r2SCAN+rVV10 run on melt-quenched amorphous silicon aluminum magnesium oxide (Si0.59Al0.26Mg0.15O1.72) (remark: a learned potential made the glass) finished: gravimetric density = 2.579 g/cc, Young's modulus (Y) = 85.622 GPa, average cation CN = 4.188, bond length (mean) = 1.737 Å, formation energy per atom (E_form) = -3.002 eV/atom